DFT results

1. BiSbTe3, sheet: HSE06@PBE (remark: doubtful) electron affinity (EA) 4.04 eV